Calculated properties

With sX-LDA, we obtain for a (001) slab of BaTeO4 (P21/c, no. 14) (20.3 Å film) an electron affinity of 2.66 eV. With GGA-PBEsol, we obtain for a free-standing 2D crystal of CdAt2 (R-3m, no. 166) (4 layers) an electron affinity of 4.35 eV. Calculations on a (010) slab of AlCdCuS3 (Cm, no. 8) (3.8 Å film) with vdW-DF2 yield an electron affinity of 3.50 eV. With HSE, we obtain for a (010) slab of WSi3C4 (Cm, no. 8) (4.6 Å film) (remark: doubtful: this k-mesh is coarse for a metal) an electron affinity of 4.50 eV. Calculations on a (100) slab of Zn2HgS2Te (Imm2, no. 44) (8.0 Å film) with GGA-PBEsol yield an electron affinity of 3.97 eV. With TM, we obtain for a free-standing 2D crystal of In2AlSe3 (P1, no. 1) (2 layers) an electron affinity of 3.96 eV. With HSE06+D3(BJ), we obtain for a free-standing 2D crystal of SnZr2Hf2S10 (C2/m, no. 12) (1 layer) an electron affinity of 5.31 eV. With EV93, we obtain for a (010) slab of Ag2SiTe3 (P21/c, no. 14) (10.9 Å film) an electron affinity of 3.66 eV. With r²SCAN, we obtain for a (010) slab of MoNaO3F (P21/m, no. 11) (7.4 Å film) an electron affinity of 4.93 eV. Calculations on a sheet of TiS2 (C2/m) (1 layer) with HSE06+D3(BJ) (remark: doubtful: this k-mesh is coarse for a metal) yield an electron affinity of 5.51 eV. With DFT-LDA, we obtain for a (110) slab of ordered Rb0.2K0.8F (C2/m, no. 12) (10.8 Å film) an electron affinity of 1.32 eV. Calculations on a (10-10) slab of BiCuCa (P63mc, no. 186) (15.9 Å film) with BEEF-vdW yield an electron affinity of 4.03 eV. With HSE, we obtain for a (100) slab of CuHoS2 (Pnma, no. 62) (6.7 Å film) (remark: not the ground state) an electron affinity of 3.19 eV. Calculations on the (100) surface of In5GaAs2Sb4 (C2) (20.1 Å film) with HSE yield an electron affinity of 4.29 eV. Calculations on a (11-20) slab of Ga4NP2Sb (P3m1, no. 156) (3.8 Å film) with GGA-PBEsol yield an electron affinity of 3.67 eV. With HSE, we obtain for a (010) slab of InAgTe2 (Pna21, no. 33) (4.5 Å film) an electron affinity of 3.44 eV.